First-principles data

Formula & System & Theory & Remark & Quadrupole coupling C_Q of ⁶⁷Zn [MHz] \\
\hline
InGaZnO$_4$ in the amorphous phase & Zn atom (bonded to 5 O; 2.80 Å from the defect) at interstitial H (charge -1; as a hydroxyl; nearest metals Ga at 2.6 Å, Zn at 2.6 Å, Zn at 2.8 Å, In at 2.9 Å and In at 3.1 Å) & LAK on r2SCAN geometries & such values missed their lab check; a learned potential made the glass; metals trap two of the electrons, and in HSE06 such forms are almost never as stable as charge +1 & -22.4 \\